Q: What does PBEsol give for wurtzite-structure AlN containing 8.33 at.% indium and 8.33 at.% lanthanum relative to total cations (single-domain, fully relaxed Al$_{40}$In$_4$La$_4$N$_{48}$ supercell, one special quasi-random structure) (remark: not checked against measurements)?
A: The e33 is 1.53 C/m², the e31 is -0.61 C/m², the e15 is -0.49 C/m² and the e$_{31}$,f is -1.15 C/m².

Q: What does LDA give for Ca-doped polar orthorhombic Hf$_{0.5}$Zr$_{0.5}$O$_2$ (Pca2₁) with Ca on 6.25% of cation sites and charge-compensating vacancies on 3.12% of O sites (single-domain (001) epitaxial film at +2% in-plane biaxial strain, single Hf$_{15}$Zr$_{15}$Ca$_2$O$_{62}$ SQS, 1 ∥ long axis, 3 ∥ polarization defined relative to the fluorite phase) (remark: not checked against measurements)?
A: The e33 is -1.78 C/m², the e31 is -1.57 C/m², the e32 is -1.59 C/m², the e15 is -0.32 C/m² and the e24 is 0.51 C/m².

Task: estimate the LDA result for polar orthorhombic (Pca21) ZrO2 with uncompensated vacancies on 3.12% of the O sites ((001) film at +2% biaxial strain, Zr32O62 cell, single domain, axis 1 the long one and 3 along the polarization as counted from fluorite) (remark: not checked against measurements).
Answer: e33 -2.73 C/m², e31 -1.90 C/m², e32 -1.84 C/m², e15 -0.39 C/m² and e24 0.60 C/m²

Task: estimate the r2SCAN result for wurtzite-structure AlN containing 8.33 at.% magnesium and 8.33 at.% silicon relative to total cations (film orientation (0001), 0% biaxial strain, single quasi-random Al$_{40}$Mg$_4$Si$_4$N$_{48}$ supercell, mono-domain) (remark: not checked against measurements).
Answer: e33 1.44 C/m², e31 -0.57 C/m², e15 -0.30 C/m² and e$_{31}$,f -0.98 C/m²

Task: estimate the LDA result for wurtzite-structure GaN containing 8.33 at.% lithium and 8.33 at.% tantalum relative to total cations (single-domain, fully relaxed Ga$_{40}$Li$_4$Ta$_4$N$_{48}$ supercell, one special quasi-random structure) (remark: not checked against measurements).
Answer: e33 0.92 C/m², e31 -0.51 C/m², e15 -0.25 C/m² and e$_{31}$,f -0.82 C/m²

Q: What does PBEsol give for wurtzite-structure AlN containing 4.17 at.% magnesium and 2.08 at.% tantalum relative to total cations (single-domain, fully relaxed Al$_{45}$Mg$_2$TaN$_{48}$ supercell, one special quasi-random structure) (remark: not checked against measurements)?
A: The e33 is 1.70 C/m², the e31 is -0.64 C/m², the e15 is -0.34 C/m² and the e$_{31}$,f is -1.22 C/m².

Q: What does PBEsol give for wurtzite-structure AlN containing 8.33 at.% magnesium and 8.33 at.% titanium relative to total cations (film orientation (0001), +3% biaxial strain, single quasi-random Al$_{40}$Mg$_4$Ti$_4$N$_{48}$ supercell, mono-domain) (remark: not checked against measurements)?
A: The e33 is 2.88 C/m², the e31 is -0.50 C/m², the e15 is -0.11 C/m² and the e$_{31}$,f is -2.21 C/m².

Task: estimate the PBEsol result for wurtzite Al0.67Sc0.33N with Ge on 12.5% of the cation sites and compensating vacancies on 4.17% of the cation sites (stress-free, one quasi-random Al24Sc16Ge6N48 cell, single domain) (remark: not checked against measurements).
Answer: e33 2.41 C/m², e31 -0.45 C/m², e15 -0.26 C/m² and e$_{31}$,f -1.85 C/m²

Task: estimate the r2SCAN+rVV10 result for wurtzite-structure GaN containing 25 at.% strontium and 25 at.% zirconium relative to total cations (single-domain, fully relaxed Ga$_{24}$Sr$_{12}$Zr$_{12}$N$_{48}$ supercell, one special quasi-random structure) (remark: not checked against measurements).
Answer: e33 1.61 C/m², e31 -0.27 C/m², e15 -0.35 C/m² and e$_{31}$,f -1.25 C/m²

Q: What does HSE06 give for polar orthorhombic (Pca21) ZrO2 with Al on 3.12% of the cation sites and F on 1.56% of the anion sites (stress-free, one quasi-random Zr31AlO63F cell, single domain, axis 1 the long one and 3 along the polarization as counted from fluorite) (remark: not checked against measurements)?
A: The e33 is -1.41 C/m², the e31 is -2.24 C/m², the e32 is -1.83 C/m², the e15 is -0.41 C/m² and the e24 is 0.61 C/m².

Task: estimate the PBEsol result for Yb-doped polar orthorhombic ZrO$_2$ (Pca2₁) with Yb on 6.25% of cation sites and charge-compensating vacancies on 1.56% of O sites (zero external stress, one Zr$_{30}$Yb$_2$O$_{63}$ SQS supercell, one domain, index 1 for the long axis and 3 for the polar axis, pointing along P relative to fluorite) (remark: not checked against measurements).
Answer: e33 -1.35 C/m², e31 -1.14 C/m², e32 -1.62 C/m², e15 -0.18 C/m² and e24 0.75 C/m²

Task: estimate the PBEsol result for polar orthorhombic (Pca21) Hf0.5Zr0.5O2 with Ca on 3.12% of the cation sites and compensating vacancies on 1.56% of the O sites ((001) film at +1% biaxial strain, one quasi-random Zr16Hf15CaO63 cell, single domain, axis 1 the long one and 3 along the polarization as counted from fluorite) (remark: not checked against measurements).
Answer: e33 -1.58 C/m², e31 -1.80 C/m², e32 -1.62 C/m², e15 -0.34 C/m² and e24 0.60 C/m²

Task: estimate the LDA result for Zn-doped polar orthorhombic Hf$_{0.5}$Zr$_{0.5}$O$_2$ (Pca2₁) with Zn on 3.12% of cation sites and charge-compensating vacancies on 1.56% of O sites (zero external stress, one Zr$_{16}$Hf$_{15}$ZnO$_{63}$ SQS supercell, one domain, index 1 for the long axis and 3 for the polar axis, pointing along P relative to fluorite) (remark: not checked against measurements).
Answer: e33 -1.51 C/m², e31 -1.15 C/m², e32 -1.56 C/m², e15 -0.14 C/m² and e24 0.71 C/m²

Task: estimate the PBEsol result for La-doped, O-deficient Pca2_1 Hf$_{0.5}$Zr$_{0.5}$O$_2$ with La on 6.25% of cation sites and O vacancies on 1.56% (charge-compensating) plus 1.56% (uncompensated) of the O sites (zero external stress, one Hf$_{15}$Zr$_{15}$La$_2$O$_{62}$ SQS supercell, one domain, index 1 for the long axis and 3 for the polar axis, pointing along P relative to fluorite) (remark: not checked against measurements; the gap is narrow, which makes responses unsure).
Answer: e33 -1.60 C/m², e31 -1.46 C/m², e32 -1.66 C/m², e15 -0.27 C/m² and e24 0.64 C/m²

Task: estimate the r2SCAN result for wurtzite AlN with Mg on 4.17% of the cation sites and Zr on 4.17% of the cation sites (stress-free, one quasi-random Al44Mg2Zr2N48 cell, single domain) (remark: not checked against measurements).
Answer: e33 1.66 C/m², e31 -0.61 C/m², e15 -0.31 C/m² and e$_{31}$,f -1.15 C/m²

Task: estimate the PBEsol result for wurtzite-structure GaN containing 8.33 at.% zinc and 8.33 at.% silicon relative to total cations (film orientation (0001), 0% biaxial strain, single quasi-random Ga$_{40}$Zn$_4$Si$_4$N$_{48}$ supercell, mono-domain) (remark: not checked against measurements).
Answer: e33 0.71 C/m², e31 -0.44 C/m², e15 -0.28 C/m² and e$_{31}$,f -0.62 C/m²